First-principles data

r2SCAN gives polar orthorhombic (Pca21) ZrO2 with Y on 9.38% of the cation sites and V on 9.38% of the cation sites (zero stress, single Zr26Y3V3O64 SQS, single domain, axis 1 ∥ long axis, axis 3 ∥ P (fluorite reference)) (remark: not checked against measurements; the polar phase is strongly distorted; uncertain, as one strain is very soft; functionals disagree widely) a piezoelectric strain coefficient d33 of -10.0 pm/V.

PBE0-D3(BJ)//ωB97X-D3(BJ) gives the gas-phase dissociative ionization e⁻ + Si(iPr)F3 → Si(iPr)F2 + F⁺ + 2 e⁻ (remark: not checked against measurements) a thermochemical threshold at 0 K of 24.17 eV.

ωB97X-D3(BJ) gives gaseous SnH3Ph⁻ (doublet, anion of: trihydrido(phenyl)tin) (remark: the ion is at best metastable) a Hirshfeld charge on Sn of -0.03 e, a Hirshfeld charge of the least positive terminal H on the central Sn of -0.18 e, a most positive charge from Hirshfeld population analysis for a terminal hydrogen attached to the tin centre of -0.16 e, a Hirshfeld charge on the phenyl ligand of -0.44 e, an unpaired spin population on tin from Hirshfeld analysis of 0.54 and a minimum Hirshfeld Nα − Nβ for one terminal H on the central Sn of 0.00.

r2SCAN with HSE06 band edges predicts that an erbium substitutional on aluminum in monoclinic ordered In0.125Al0.875N (#8) (chemically ordered alloy, host site 2a with 4-fold N coordination, d_avg = 1.91 Å, μ_Er = 0 eV and μ_Al = 0 eV vs. the elements) (remark: not converged with the cell's size; the guest's 4f shell is frozen; not checked against measurements) has an E_f(q = +1, EF = E_VBM) of 0.51 eV, an E_f(q = 0, EF = E_VBM) of 0.75 eV and an E_f(q = -1, EF = E_VBM) of 6.07 eV.

ωB97M-V/C-PCM//B3LYP-D4 gives the aqueous etch step in which water breaks the Ge-O bond of Ge(OH)3-OSiH3 (cluster model for SiGe oxide) (+3 explicit H2O, pure H2O, associative) (remark: this method missed its lab check; the change with temperature is unreliable) a base-10 logarithm of the per-bond Eyring rate (s⁻¹) in neat water at 80 °C of 3.0 and a base-10 logarithm of the per-bond Eyring rate (s⁻¹) in neat water at 160 °C of 2.9.

HSE06 (partly with r2SCAN force constants) + T-matrix and Boltzmann transport predicts that Ir on Si's site in 3C-SiC (F-43m) (charge +1, no free-carrier scattering, 1e20 defects/cm³) (remark: the same calculation in r2SCAN missed its lab check on dopants that give free carriers; the defect's scattering is probably a little low; from a small supercell, whose images affect the defect strongly) has a lattice thermal conductivity at 300 K with defect scattering from force-constant changes only of 388 W/(m K).

HSE06 predicts that a regular C-C bond near the SiO2/4H-SiC interface (polar faces, model 4) (1.1 Å into the 4H-SiC from interface 1, the Si face, (0001), of 4H-SiC against SiO2, total charge 0, reaction: C-C + H2 → C-H + H-C) (remark: one path at one site in one model; not checked against measurements) has an Ea (forward) of 3.42 eV, a backward barrier of 3.75 eV and a reaction energy ΔEr (EFS − EIS) of -0.33 eV.

PBEsol ΔSCF on r2SCAN geometries predicts that an O atom (bonded to 1 Si at 1.63 Å and 1 Ti at 1.89 Å with an angle of 103°; 3.0 Å from the defect's centre; 2.1 Å into the amorphous SiO2 from the electrode's outer plane) at C on O's site (2.7 Å into the amorphous SiO2 from the electrode's outer plane) in a stack of TiN(001)/a-SiO2/TiN(001) stack with 1.7 extra O atoms per nm² (remark: atoms' shifts narrowly missed their lab check; one small model of the interface; atoms move off their sites) has a change in the same atom's O 1s binding energy on introducing the defect of -2.13 eV, an initial-state O 1s binding energy shift relative to the same atom in the defect-free structure of -0.84 eV and a final-state term of ΔEB(O 1s) relative to the same atom in the defect-free model of -1.29 eV.